DFT results

We ran r2SCAN on the Sc3TlN2(10-10) surface (P63/mmc) and found that its E_surf is 1.33 J m⁻². We ran r2SCAN+rVV10 on the Zn3HgSe4(100) surface (Pmn21) and found that its E_surf is 0.43 J m⁻². We ran r2SCAN+rVV10 on the (02-21) surface of Ir3S8 (R-3) and found that its E_surf is 1.05 J m⁻². When the GaTeBr(010) surface (Pnnm) is calculated with r2SCAN+rVV10, the E_surf is 0.12 J m⁻².